When 3C-SiC (F-43m) with In on 3.12% of the C sites (1.5×10²¹ cm⁻³) (periodic array of neutral dopants, at the undoped r2SCAN lattice, no spin-orbit coupling) is calculated with HSE06 on r2SCAN geometries (remark: not checked against measurements), the magnetic moment per dopant is 1 μB, the magnetic moment on In is 0.24 μB and the magnetic moment on In's neighbors is 0.20 μB.
We ran TASK on r2SCAN geometries on Sb-doped 4H-SiC (P6₃mc, 3.0×10²¹ cm⁻³, 6.25% of C sites substituted) (periodic neutral impurity centers of 3m symmetry, hexagonal site with a first shell of 4 Si, pristine r2SCAN lattice vectors, non-SOC calculation) (remark: not checked against measurements; another form is close in energy, and other methods may prefer it) and found that its magnetic moment per dopant is 0.64 μB, its magnetic moment on Sb is 0.07 μB and its magnetic moment on Sb's neighbors is 0.11 μB.